Simulation summary

crystal  case  theory  remark  surface energy [J/m²]
(110) surface of non-polar orthorhombic (Pbcn) HfO2  bare, lowest termination found  r2SCAN+rVV10  not checked against measurements  1.82
the (100) surface of tetragonal (P42/nmc) Hf0.5Zr0.5O2  indexed on the primitive cell, bare, lowest termination found  r2SCAN+rVV10  not checked against measurements  1.68